Computed values

Compound	System	Method	Remark	Result
polar orthorhombic (Pca21) ZrO2 with Sc on 6.25% of the cation sites and W on 3.12% of the cation sites	stress-free, one quasi-random Zr29Sc2WO64 cell, single domain, axis 1 the long one and 3 along the polarization as counted from fluorite	DFT-HSE06	not checked against measurements	elastic constant C11 310 GPa; elastic constant C22 388 GPa; elastic constant C33 384 GPa; elastic constant C23 122 GPa; elastic constant C13 82 GPa; elastic constant C12 115 GPa
Ce-substituted wurtzite ZnO (cation-site fraction 4.17%) with compensating cation vacancies (cation-site fraction 4.17%)	single-domain, fully relaxed Zn44Ce2O48 supercell, one special quasi-random structure	r²SCAN+rVV10	not checked against measurements	elastic constant C11 191 GPa; elastic constant C12 118 GPa; elastic constant C13 106 GPa; elastic constant C33 212 GPa; elastic constant C44 35 GPa
wurtzite ZnO with 8.33% Cd on the cation sublattice	film orientation (0001), -1% biaxial strain, single quasi-random Zn44Cd4O48 supercell, mono-domain	DFT (LDA)	not checked against measurements	elastic constant C11 212 GPa; elastic constant C12 139 GPa; elastic constant C13 128 GPa; elastic constant C33 246 GPa; elastic constant C44 33 GPa
polar orthorhombic Hf0.5Zr0.5O2 (space group Pca2_1) with 6.25% of the cations replaced by Ba and 12.5% by Nb	cell and ions relaxed to zero stress, single Hf13Zr13Nb4Ba2O64 SQS cell, single-domain state, 1 along the long axis, 3 along P measured from the fluorite phase	DFT-HSE06	not checked against measurements	elastic constant C11 222 GPa; elastic constant C22 328 GPa; elastic constant C33 303 GPa; elastic constant C23 94 GPa; elastic constant C13 42 GPa; elastic constant C12 76 GPa
wurtzite ZnO with Y on 12.5% of the cation sites and compensating vacancies on 6.25% of the cation sites	stress-free, one quasi-random Zn39Y6O48 cell, single domain	DFT-HSE06	not checked against measurements	elastic constant C11 164 GPa; elastic constant C12 92 GPa; elastic constant C13 80 GPa; elastic constant C33 179 GPa; elastic constant C44 36 GPa
polar orthorhombic HfO2 (space group Pca2_1) with 12.5% of the cations replaced by Sc and 6.25% by W	cell and ions relaxed to zero stress, single Hf26Sc4W2O64 SQS cell, single-domain state, 1 along the long axis, 3 along P measured from the fluorite phase	r²SCAN+rVV10	not checked against measurements	elastic constant C11 350 GPa; elastic constant C22 386 GPa; elastic constant C33 387 GPa; elastic constant C23 122 GPa; elastic constant C13 96 GPa; elastic constant C12 128 GPa
polar orthorhombic ZrO2 (space group 29) with cation-site Eu at 6.25% and compensating O vacancies on 1.56% of the O sublattice	cell and ions relaxed to zero stress, single Zr30Eu2O63 SQS cell, single-domain state, 1 along the long axis, 3 along P measured from the fluorite phase	r²SCAN+rVV10	not checked against measurements	elastic constant C11 350 GPa; elastic constant C22 378 GPa; elastic constant C33 382 GPa; elastic constant C23 133 GPa; elastic constant C13 117 GPa; elastic constant C12 147 GPa
polar orthorhombic Hf0.5Zr0.5O2 (space group Pca2_1) with 12.5% of the cations replaced by Sc and 6.25% by W	cell and ions relaxed to zero stress, single Hf13Zr13Sc4W2O64 SQS cell, single-domain state, 1 along the long axis, 3 along P measured from the fluorite phase	r²SCAN+rVV10	not checked against measurements	elastic constant C11 335 GPa; elastic constant C22 374 GPa; elastic constant C33 372 GPa; elastic constant C23 119 GPa; elastic constant C13 92 GPa; elastic constant C12 123 GPa
polar orthorhombic ZrO2 (space group Pca2_1) with 6.25% of the cations replaced by Y and 6.25% by V	cell and ions relaxed to zero stress, single Zr28Y2V2O64 SQS cell, single-domain state, 1 along the long axis, 3 along P measured from the fluorite phase	DFT-HSE06	not checked against measurements; the polar phase is strongly distorted	elastic constant C11 240 GPa; elastic constant C22 354 GPa; elastic constant C33 386 GPa; elastic constant C23 135 GPa; elastic constant C13 80 GPa; elastic constant C12 107 GPa
polar orthorhombic Hf0.5Zr0.5O2 (space group Pca2_1) with 12.5% of the cations replaced by Al and 6.25% by Mo	cell and ions relaxed to zero stress, single Hf13Zr13Al4Mo2O64 SQS cell, single-domain state, 1 along the long axis, 3 along P measured from the fluorite phase	r²SCAN+rVV10	not checked against measurements	elastic constant C11 244 GPa; elastic constant C22 346 GPa; elastic constant C33 362 GPa; elastic constant C23 115 GPa; elastic constant C13 66 GPa; elastic constant C12 96 GPa
Li and Ti co-doped wurtzite GaN (8.33% and 16.7% of cation sites, respectively)	single-domain, fully relaxed Ga36Ti8Li4N48 supercell, one special quasi-random structure	DFT (LDA)	not checked against measurements	elastic constant C11 300 GPa; elastic constant C12 131 GPa; elastic constant C13 107 GPa; elastic constant C33 298 GPa; elastic constant C44 78 GPa
polar orthorhombic ZrO2 (space group Pca2_1) with 6.25% of the cations replaced by Y and 3.12% by W	cell and ions relaxed to zero stress, single Zr29Y2WO64 SQS cell, single-domain state, 1 along the long axis, 3 along P measured from the fluorite phase	DFT-PBEsol	not checked against measurements	elastic constant C11 344 GPa; elastic constant C22 362 GPa; elastic constant C33 352 GPa; elastic constant C23 122 GPa; elastic constant C13 107 GPa; elastic constant C12 137 GPa
Be and Zr co-doped wurtzite GaN (25% and 25% of cation sites, respectively)	single-domain, fully relaxed Ga24Be12Zr12N48 supercell, one special quasi-random structure	r²SCAN+rVV10	not checked against measurements	elastic constant C11 259 GPa; elastic constant C12 133 GPa; elastic constant C13 117 GPa; elastic constant C33 261 GPa; elastic constant C44 85 GPa
Ca and Ge co-doped wurtzite GaN (4.17% and 4.17% of cation sites, respectively)	single-domain, fully relaxed Ga44Ca2Ge2N48 supercell, one special quasi-random structure	DFT-PBEsol	not checked against measurements	elastic constant C11 322 GPa; elastic constant C12 124 GPa; elastic constant C13 96 GPa; elastic constant C33 351 GPa; elastic constant C44 85 GPa
polar orthorhombic Hf0.25Zr0.75O2 (space group 29) with cation-site Y at 6.25% and compensating O vacancies on 1.56% of the O sublattice	cell and ions relaxed to zero stress, single Zr23Hf7Y2O63 SQS cell, single-domain state, 1 along the long axis, 3 along P measured from the fluorite phase	DFT-r2SCAN	not checked against measurements	elastic constant C11 345 GPa; elastic constant C22 377 GPa; elastic constant C33 376 GPa; elastic constant C23 125 GPa; elastic constant C13 106 GPa; elastic constant C12 137 GPa
polar orthorhombic ZrO2 (space group Pca2_1) with 6.25% of the cations replaced by Ca and 6.25% by Mo	cell and ions relaxed to zero stress, single Zr28Ca2Mo2O64 SQS cell, single-domain state, 1 along the long axis, 3 along P measured from the fluorite phase	DFT-HSE06	not checked against measurements	elastic constant C11 225 GPa; elastic constant C22 336 GPa; elastic constant C33 349 GPa; elastic constant C23 101 GPa; elastic constant C13 52 GPa; elastic constant C12 72 GPa